When an O atom (bonded to 2 In, 1 Ga and 1 Zn; 2.92 Å from the defect) at an O vacancy holding one H (charge +1; as H on metal; the missing O was bonded to 3 In and 1 Ga; nearest metals In at 2.2 Å, Ga at 2.3 Å, In at 2.3 Å, In at 2.7 Å and Ga at 3.6 Å) in a-InGaZnO4 is calculated with LAK on r2SCAN geometries (remark: such values missed their lab check; a learned potential made the glass), the quadrupole coupling C_Q of ¹⁷O is -3.34 MHz.